Calculated properties

| compound | space group | theory | remark | net magnetic moment [μB/atom] |
|---|---|---|---|---|
| RaNbO3 | Pm-3m | r²SCAN | the magnetic order is undecided | 0.0 |
| MgCuGa2 | P42/mnm | r²SCAN | - | 0.0 |
| LaO2 | I4/mmm | r²SCAN | - | 0.3 |
| Be₃P₂ | I4̄2d | r²SCAN | - | 0.0 |
| Be₂PH | I4̄2d | r²SCAN | - | 0.0 |
| Sm2CuFeO6 | P21/c | r²SCAN+U | 4f moments left out | 0.3 |
| CuSe | P6₃/mmc | HSE06+D3 | - | 0.0 |
| Ta3Si2N6 | R-3m | r²SCAN+D4 | - | 0.0 |
| Si₂O₃Se | Ima2 | r²SCAN+rVV10 | - | 0.0 |
| ThVO3 | Pnma | r²SCAN+U | - | 0.0 |
| LaGaSnO5 | Pbam | r²SCAN | - | 0.0 |
| Cu₂CdSnSe₂S₂ | C2 | r²SCAN | - | 0.0 |
| Cu₂Se | P4₃2₁2 | r²SCAN+rVV10 | - | 0.0 |
| ScPo | Fm3̄m | r²SCAN | the magnetic order is undecided | 0.0 |
| Zr4CN | I41md | r²SCAN | - | 0.0 |
| Al₃ReO₈ | Cmmm | r²SCAN | - | 0.0 |
| Ti₅Pt₅AlGe₂Si₂ | I4̄m2 | r²SCAN | the magnetic order is undecided | 0.0 |
| Fe₂Cr₃O₁₂ | P2₁/c | r²SCAN | - | 0.0 |
| NbSi₂N₄ | R3m | r²SCAN | the magnetic order is undecided | 0.1 |
| ZnHf₂Se₄ | Fd3̄m | r²SCAN | - | 0.0 |
| Cu₃VSeS₃ | R3m | r²SCAN+rVV10 | - | 0.0 |
| HfSe₃ | P2₁/m | HSE06+D3 | - | 0.0 |
| CsK3Fe4Si4O16 | P21 | r²SCAN+U+rVV10 | - | 0.0 |
| C₁₆H₂₀B₂N₂ | P1̄ | r²SCAN+D4 | - | 0.0 |